With harmonic transition-state theory on r2SCAN+rVV10//rev-vdW-DF2, we obtain for CH3N(CH3)CH2CN(CH2)CH3* → CH3N(CH3)CH2CN(CH)CH3* + H* on Al/Co-terminated CoAl(110) (remark: the same calculation in rev-vdW-DF2 missed its lab check on barriers; the slab's lower magnetic state isn't used) a log10 of the rate constant of the forward reaction in s⁻¹ at 200 °C of 9.5, a log10 of the rate constant of the forward reaction in s⁻¹ at 300 °C of 10.2, a log10 of the rate constant of the forward reaction in s⁻¹ at 400 °C of 10.6 and a log10 k_b (s⁻¹ per site, unit coverages) at 300 °C of 4.9.